## beta-silicon nitride, C_N, N sublattice position coordinated by 3 Si atoms, mean separation 1.73 Å, total spin magnetization 1 μB (charge state 0), 0 μB (charge state -1), metastable state of the -1 defect
HSE06 results
(0/-) CTL above the VBM: 2.47 eV
(0/-) CTL below the CBM: 3.30 eV

## SrTiO3 (perovskite, 4 f.u. cell, 1 Hf in place of Ti), (001) epilayer lattice-locked to SrVO3, P4 symmetry, pseudocubic axes ordered a ≤ b, one domain, strain held constant at 0 K
PBEsol results
remark: the same calculation in r2SCAN+rVV10 missed its lab check; for one orientation of the dopants; the cell is polar, so this may be a frozen ferroelectric's response; r2SCAN+rVV10 missed a lab check of how strain shifts anatase's soft mode; omits the quantum motion that keeps real SrTiO3 non-polar
electric-field-induced polarisation at 1 MV/cm along the softer of the two film-normal directions: 3.75 μC/cm²
stored energy density at an out-of-plane field of 1 MV/cm in the softer direction: 1.89 J/cm³

## amorphous InGaZnO4 (a-InGaZnO4), Zn atom (bonded to 4 O; 2.36 Å from the defect) at interstitial H (charge -1; as a hydroxyl; nearest metals Zn at 2.4 Å, Zn at 2.4 Å, Zn at 2.4 Å, Zn at 2.9 Å and Zn at 3.0 Å)
HSE06 on r2SCAN geometries results
remark: such values missed their lab check; a learned potential made the glass; metals trap two of the electrons, and in HSE06 such forms are almost never as stable as charge +1; includes a lasting rearrangement of the glass; the sign means little, as η is near 1
⁶⁷Zn NQCC (C_Q): -20.6 MHz

## loss of one H atom from adsorbed CH2C(C)CH to the Ru(0001) surface, leaving CH2C(C)C* and H*
harmonic transition-state theory on r2SCAN+rVV10//rev-vdW-DF2 results
remark: the same calculation in rev-vdW-DF2 missed its lab check on barriers
log10 of the forward rate constant in s⁻¹ at 200 °C: 6.9
log10 of the forward rate constant in s⁻¹ at 300 °C: 8.0
log10 of the forward rate constant in s⁻¹ at 400 °C: 8.8
lg(k_rev/s⁻¹) at 300 °C, site-normalised, unit coverages: 8.1

## amorphous SiCN:H dielectric whose H atomic fraction is 39% (represented by Si36N22C28H54), reaction Si-N + CH3OH → Si-OCH3 + H-N of one molecule with one Si-N bond, one scissile bond of 1.77 Å, selected for a low-energy TS, Si under attack linked to 2 N and 2 C, leaving-group N linked to 1 H and 2 Si at 116° and 118° to the scissile bond
transition-state theory on r2SCAN+rVV10 results
remark: not checked against measurements; the glass is a bond-switching model; the attacked bond doesn't fully break; no tunnelling or back reaction
log10 of the frequency factor in s⁻¹ at 900 °C, zero-point term included: 11.6

## diffusion of the interstitial H along the Σ5 (001) twist grain boundary in diamond-cubic Si, charge 0
DD-PBE0 results
remark: not checked against measurements
defect segregation energy E_seg, referenced to the same defect in bulk silicon (negative if bound): -0.66 eV

## titanium nitride (TiN) [Fm-3m, No. 225], Mo_i migration
optB86b-vdW on r2SCAN geometries results
remark: not checked against measurements
barrier to long-range 3D migration: 1.21 eV
dissolution energy of Mo at the rate-limiting saddle point (reference: bulk molybdenum): 11.60 eV

## In-Zn-O in the amorphous phase (In:Zn at. ratio 1:3), O atom (bonded to 2 In and 2 Zn; 2.79 Å from the defect) at an O vacancy holding two H (charge +2; as one H on metal and a hydroxyl; the missing O was bonded to 2 In and 2 Zn; nearest metals Zn at 1.8 Å, Zn at 2.3 Å, In at 2.5 Å, In at 2.6 Å and Zn at 2.8 Å)
r2SCAN results
remark: such values missed their lab check; a learned potential made the glass
¹⁷O C_Q: -1.47 MHz
ηQ: 0.73

## gaseous FeCl2(CO)⁺, sextet, cation of: carbonyldichloroiron
B2GP-PLYP-D3(BJ)//ωB97X-D3(BJ) results
change in electronic energy from sextet to quartet: 0.62 eV

## wurtzite-structure AlN containing 4.17 at.% beryllium and 4.17 at.% germanium relative to total cations, single-domain, fully relaxed Al44Be2Ge2N48 supercell, one special quasi-random structure
PBEsol results
remark: not checked against measurements
33 component of the piezoelectric stress tensor e: 1.53 C m⁻²
31 component of the piezoelectric stress tensor e: -0.61 C m⁻²
15 component of the piezoelectric stress tensor e: -0.32 C m⁻²
e31,f: -1.06 C m⁻²

## amidinate ligand loss from Al(CH3CH(CH2)CH3)2(Me-amd)* to give Al(CH3CH(CH2)CH3)2* and Me-amd* on Al/Rh-terminated RhAl(110), Me-amd: N,N'-dimethylacetamidinate
RPBE//rev-vdW-DF2 results
remark: the reactant is unbound in this method, so this means little; the top lies below the separated reactants or products
intrinsic activation energy of the surface step, from the adsorbed reactant: -0.04 eV

## quartz (silica) [P3221, No. 154], Cu_Si, net spin moment: 3 μB for charge 0, 2 μB for charge -1
r2SCAN results
remark: such values missed their lab check
free-to-bound emission linewidth at 0 K (electron capture in charge state 0): 0.55 eV
photoluminescence linewidth at 0 K for recombination of a valence-band hole with the defect in charge state -1: 0.52 eV

## FE-phase ZrO2 (Pca21) with [Sr] = 6.25% of cation sites, compensating [V_O] = 3.12% of O sites and the dopants filling consecutive cation c-planes one by one, Zr30Sr2O62 supercell, cell shape and volume relaxed to zero stress
r2SCAN+rVV10 results
cell volume normalized per cation site: 34.42 Å3
average anion off-centering along the polar direction, relative to the fluorite sites: 0.285 Å

## In-Ga-Zn oxide (amorphous, 2:1:2 metal atomic ratio), Ga atom (bonded to 4 O; to 5 O without the defect; 3.89 Å from the defect) at an O vacancy (charge +2; the missing O was bonded to 2 In, 1 Ga and 1 Zn; nearest metals Zn at 1.9 Å, Ga at 2.0 Å, In at 2.4 Å, In at 2.6 Å and Ga at 3.3 Å)
r2SCAN results
remark: not checked against measurements; a learned potential made the glass; without the cell's charged background, about 0.2 eV higher per unit of positive charge; with the core hole its sign may differ
Ga 1s XPS binding energy shift (initial-state approximation) referenced to the mean of all Ga sites in the defect-free film: 0.21 eV
initial-state contribution to the Ga 1s binding energy shift, referenced to the same atom with no defect present: -0.06 eV

## hydroxylated monoclinic ZrO2(-111), with 4.5 bridging OH per nm², HfCl4 adsorbed on a full inhibitor layer of butanethiol (bound by BuSH + OH* → C4H9S* + H2O; 3.0 per nm²), less one molecule per cell,, 1.33 nm² cell
HSE06-D3(BJ)//r2SCAN+rVV10 results
remark: not checked against measurements
non-dissociative adsorption energy (negative if bound): -3.19 eV

## monoclinic gallium oxide, O_i–Ti_Ga complex, lowest-energy configuration for each charge state
HSE06 results
remark: the pair may not be bound; not checked against measurements
(2+/+) CTL above the VBM: 0.72 eV
d(ET − EV)/dp, +2/+1 level: -8 meV/GPa
∂(E_CBM − ε(+2/+1))/∂P: 55 meV/GPa

## copper (Cu) [Fm-3m, No. 225], P–P solute pair (both atoms on Cu lattice sites), supercell of 108 sites, pair distance 3.11 Å, ideal sites 2.53 Å apart, 4 shared host neighbours
RPBE on rescaled r2SCAN geometries results
remark: the same calculation in r2SCAN missed its lab check on indium's pairs in Cu and Ag
binding energy (positive for attraction): 0.000 eV

## free pair of neutral helium and vanadium atoms, lowest-lying state found, measured from the free-atom dissociation limit
scalar-relativistic PBE0 results
remark: not checked against measurements
energy relative to the separated atoms at R = 0.25 Å: 729.7 eV
energy relative to the separated atoms at R = 0.3 Å: 489.1 eV
energy relative to the separated atoms at R = 0.35 Å: 336.5 eV
energy relative to the separated atoms at R = 0.4 Å: 237.6 eV
energy relative to the separated atoms at R = 0.45 Å: 172.2 eV
energy relative to the separated atoms at R = 0.5 Å: 128.0 eV

## Ru(CH3C(O)CC(CH3)O) adsorbed on Al-terminated RuAl(100)
optB88-vdW//rev-vdW-DF2 results
remark: the same calculation in rev-vdW-DF2 missed its lab check
formation energy referenced to solid Ru and gas-phase CH4, H2O and H2: 4.50 eV

## CH3OH(ads) → CH3(ads) + OH(ads) on mixed-terminated (Al/Sc) Al3Sc(111)
rev-vdW-DF2 results
remark: this method missed its lab check
intrinsic activation energy of the surface step, from the adsorbed reactant: 1.10 eV
apparent activation barrier, referenced to the gas-phase reactant: 0.20 eV

## free pair of neutral carbon and ruthenium atoms, spin-polarized (unrestricted), lowest state found
scalar-relativistic r2SCAN results
expectation value of the total spin-squared operator S² at r = 1 Å: 0.00
expectation value of the total spin-squared operator S² at r = 1.1 Å: 0.00
expectation value of the total spin-squared operator S² at r = 1.2 Å: 0.00
expectation value of the total spin-squared operator S² at r = 1.3 Å: 0.00
expectation value of the total spin-squared operator S² at r = 1.4 Å: 0.00

## free pair of neutral lithium and niobium atoms, spin-polarized (unrestricted), lowest state found
scalar-relativistic PBE0 results
remark: unlike r2SCAN's
number of unpaired electrons (nα − nβ) at r = 0.5 Å: 0.00
number of unpaired electrons (nα − nβ) at r = 1.3 Å: 0.00
number of unpaired electrons (nα − nβ) at r = 1.4 Å: 0.00

## gas-phase dissociation Si(OtBu)3⁺ → Si(OtBu)2⁺ + OtBu
ωB97M-V//ωB97X-D3(BJ) results
remark: not checked against measurements
energy change on dissociation at 0 K: 5.54 eV

## bare Ru(0001) versus methylated amorphous SiO2 (a model of SiOCH), with 2.8 Si-CH3 and 1.4 OH per nm², initial uptake of tricarbonyl(1,3-cyclohexadiene)ruthenium after the inhibitor aniline (100 Pa; a layer with a one-molecule gap in each cell wherever it stays), precursor at 10 Pa
transition-state theory on r2SCAN+rVV10 (no better than guessing on published processes) results
remark: this method missed its lab check on sticking probabilities; first steps on ideal surfaces, not a film's selectivity; one patch of a glass that a learned potential made; the limits are for a further step that takes 1 s or no time; the slab may have a lower form; this approach missed its lab check on selectivity; uptake on Ru(0001) may be too high; uptake on SiOCH is rough
lower bound on the orders of magnitude by which uptake is faster on Ru(0001) than on SiOCH at 150 °C: 14.6
lower bound on the orders of magnitude by which uptake is faster on Ru(0001) than on SiOCH at 250 °C: 13.1
lower bound on the orders of magnitude by which uptake is faster on Ru(0001) than on SiOCH at 350 °C: 12.0
maximum log10 ratio of uptake rates, Ru(0001) over SiOCH, at 150 °C (upper bound): 15.6
maximum log10 ratio of uptake rates, Ru(0001) over SiOCH, at 250 °C (upper bound): 15.1
maximum log10 ratio of uptake rates, Ru(0001) over SiOCH, at 350 °C (upper bound): 13.5

## reaction Pt(MeCp)(CH3)* → Pt(CH3)* + (MeCp)* on Si-terminated PtSi(011) (axes b < a < c)
r2SCAN+rVV10//rev-vdW-DF2 results
remark: this method puts whole depositions too far uphill
reaction energy E_rxn, non-interacting separate adsorbates: -0.44 eV

## LaF3(0001), ligand transfer F* + SiCl(CH3)3 → Cl* + SiF(CH3)3, which hands Cl to a top La atom (originally bonded to 9 F), 1.33 nm² cell
transition-state theory on rev-vdW-DF2//r2SCAN+rVV10 results
remark: r2SCAN+rVV10 missed its lab check on barriers
log10 of the reaction rate per free site (s⁻¹) from the gas at 1 Torr and 150 °C: -5.0
log10 of the reaction rate per free site (s⁻¹) from the gas at 1 Torr and 250 °C: -4.2
log10 of the reaction rate per free site (s⁻¹) from the gas at 1 Torr and 350 °C: -3.6
base-10 logarithm of the forward rate constant in s⁻¹ at 150 °C, with the adsorbed state as the initial state: 1.8
base-10 logarithm of the forward rate constant in s⁻¹ at 250 °C, with the adsorbed state as the initial state: 3.6
base-10 logarithm of the forward rate constant in s⁻¹ at 350 °C, with the adsorbed state as the initial state: 4.8

## rutile magnesium fluoride [P42/mnm, No. 136], Cl_i
r2SCAN results
shortest Cl–F separation, defect charge +1: 1.80 Å

## hafnium diphosphide (HfP2) [Pnma, No. 62], r2SCAN-optimized geometry with lattice parameters b < a < c
LAK results
ballistic-limit conductance per cross-sectional area, current crossing the (001) plane: 0.0775 ×10¹⁵ S/m²
ballistic-limit conductance per cross-sectional area, current crossing the (100) plane: 0.148 ×10¹⁵ S/m²
ballistic-limit conductance per cross-sectional area, current crossing the (010) plane: 0.116 ×10¹⁵ S/m²
ballistic-limit conductance per cross-sectional area, current crossing the (110) plane: 0.130 ×10¹⁵ S/m²
ballistic-limit conductance per cross-sectional area, current crossing the (101) plane: 0.131 ×10¹⁵ S/m²
ballistic-limit conductance per cross-sectional area, current crossing the (011) plane: 0.114 ×10¹⁵ S/m²

## the gas-phase reaction AlMe2(SH) → AlMe2 + SH
a collision-limit estimate on PBE0-D3(BJ) results
remark: not checked against measurements
log10 of the upper limit to the high-pressure-limit rate constant (s⁻¹) at 200 °C: -26.7
log10 of the upper limit to the high-pressure-limit rate constant (s⁻¹) at 300 °C: -19.0
log10 of the upper limit to the high-pressure-limit rate constant (s⁻¹) at 400 °C: -13.7

## CrB-type tantalum monoboride
r2SCAN results
remark: not checked against measurements
open-sheet share of the Fermi surface area: 100 %

## c-C(CH3)CH2CH2CH2CH/Ir(111)
r2SCAN+rVV10//rev-vdW-DF2 results
remark: the same calculation in rev-vdW-DF2 missed its lab check on binding energies
adsorption Gibbs free energy ΔG_ads(T, p) at T = 200 °C and p = 10 Pa, harmonic approximation: -0.36 eV
adsorption Gibbs free energy ΔG_ads(T, p) at T = 300 °C and p = 10 Pa, harmonic approximation: -0.06 eV
adsorption Gibbs free energy ΔG_ads(T, p) at T = 400 °C and p = 10 Pa, harmonic approximation: 0.23 eV

## 4H-silicon carbide, Vac_C–Vac_C complex, 4H polytype, charge -1, spin 1/2, on the quasi-cubic site of C and the quasi-cubic site of C, about C1 symmetry, nucleus: C with 4 Si at 1.86 to 1.89 Å, 4.79 Å from the atom with the most spin
PBEsol on HSE06 geometries results
carbon-13 contact hyperfine coupling: 19.0 MHz
dipolar ¹³C hyperfine coupling constant T (A∥ = a_iso + 2T): 2.36 MHz
integrated spin magnetization in the atom's Voronoi volume: 0.029 electrons